Calculated properties

Formula  Case  Method  Remark  Result
gaseous TiCp2Me  name: bis(cyclopentadienyl)(methyl)titanium  ωB97M-V//ωB97X-D3(BJ)  -  ΔE for cation relaxation from the neutral equilibrium structure -0.09 eV; energy of the relaxed anion relative to the anion at the neutral geometry -0.14 eV
gaseous Cu(acac)(NCMe)  name: (acetonitrile)(acetylacetonato)copper  ωB97M-V//ωB97X-D3(BJ)  -  ΔE for cation relaxation from the neutral equilibrium structure -0.47 eV
gaseous Ir(NMe2)  name: (dimethylamido)iridium  ωB97M-V//ωB97X-D3(BJ)  a ground state's spin is unsure  ΔE for cation relaxation from the neutral equilibrium structure -0.11 eV
gaseous S2F2  name: disulfur difluoride  ωB97M-V//ωB97X-D3(BJ)  -  ΔE for cation relaxation from the neutral equilibrium structure -0.68 eV
gaseous As(SiH3)  name: (silyl)arsenic  ωB97M-V//ωB97X-D3(BJ)  -  E(cation, rearranged minimum) − E(cation, neutral geometry) -0.87 eV; energy of the relaxed anion relative to the anion at the neutral geometry -0.13 eV
gaseous CF3OH  name: trifluoromethanol  ωB97M-V//ωB97X-D3(BJ)  -  ΔE for cation relaxation from the neutral equilibrium structure -0.78 eV
gaseous SrBr2  name: strontium dibromide  ωB97M-V//ωB97X-D3(BJ)  -  ΔE for cation relaxation from the neutral equilibrium structure -1.19 eV; energy of the relaxed anion relative to the anion at the neutral geometry -0.18 eV
gaseous NFCl2  name: dichlorofluoroamine  ωB97M-V//ωB97X-D3(BJ)  -  ΔE for cation relaxation from the neutral equilibrium structure -0.91 eV; energy change of the anion on relaxation from the neutral geometry (anion consists of weakly bound fragments) -1.86 eV
gaseous LiI  name: lithium iodide  ωB97M-V//ωB97X-D3(BJ)  -  ΔE for cation relaxation from the neutral equilibrium structure -0.20 eV; energy of the relaxed anion relative to the anion at the neutral geometry -0.06 eV
gaseous GaCpMe2  name: (cyclopentadienyl)dimethylgallium  ωB97M-V//ωB97X-D3(BJ)  -  ΔE for cation relaxation from the neutral equilibrium structure -0.57 eV
gaseous TaCl3Br2  name: dibromotrichlorotantalum  ωB97M-V//ωB97X-D3(BJ)  -  E(cation, rearranged minimum) − E(cation, neutral geometry) -1.25 eV; energy of the relaxed anion relative to the anion at the neutral geometry -0.30 eV
gaseous Ta(SH)  name: (sulfanyl)tantalum  ωB97M-V//ωB97X-D3(BJ)  a ground state's spin is unsure  ΔE for cation relaxation from the neutral equilibrium structure -0.03 eV; energy of the relaxed anion relative to the anion at the neutral geometry -0.07 eV
gaseous RuOF2  name: difluorooxoruthenium  ωB97M-V//ωB97X-D3(BJ)  a ground state's spin is unsure  ΔE for cation relaxation from the neutral equilibrium structure -0.06 eV
gaseous BHBr2  name: dibromoborane  ωB97M-V//ωB97X-D3(BJ)  -  ΔE for cation relaxation from the neutral equilibrium structure -0.40 eV; energy of the relaxed anion relative to the anion at the neutral geometry -0.35 eV
gaseous SnH3Cl  name: chlorotrihydridotin  ωB97M-V//ωB97X-D3(BJ)  -  ΔE for cation relaxation from the neutral equilibrium structure -0.42 eV
gaseous Hf(SH)3  name: tris(sulfanyl)hafnium  ωB97M-V//ωB97X-D3(BJ)  -  ΔE for cation relaxation from the neutral equilibrium structure -0.36 eV; energy of the rearranged anion minimum relative to the vertically formed anion -2.41 eV